With PBEsol on HSE06 geometries, we obtain for a vacant oxygen site next to silicon substituting for aluminum in θ-Al₂O₃ (charge 0, spin 1/2, on the Al site with 4 O at a mean 1.77 Å and the O site with 3 Al at a mean 1.79 Å, about C1 symmetry, nucleus: O with 1 Si at 1.70 Å and 2 Al at 1.88 to 1.94 Å, 4.27 Å from the atom with the most spin) (remark: the sign means little, as η is near 1) an electric quadrupole interaction constant eQV_zz/h of O-17 of -3.08 MHz.
Calculations on the reaction AlH(CH3)F* → AlHF* + CH3* on Al/Ru-terminated RuAl(110) with RPBE//rev-vdW-DF2 (remark: only an estimate, as no saddle converged) yield a forward barrier Ea,fwd, referenced to the adsorbed reactant of 0.15 eV and an energy of the activated complex relative to the reactant in the gas phase of -1.93 eV.